compound	space group	theory	result
HfZr2Se2Te4	Cm	GAM	density of states N(E) averaged over approximately E_F ± 0.2 eV 0.233 states/eV per atom
CsCl-type neptunium monotelluride	-	r2SCAN meta-GGA	density of states N(E) averaged over approximately E_F ± 0.2 eV 1.636 states/eV per atom; average band velocity magnitude at E_F 1.243 10⁵ m/s; degree of spin polarisation around E_F 93.36 %; maximum local spin moment 4.406 Bohr magnetons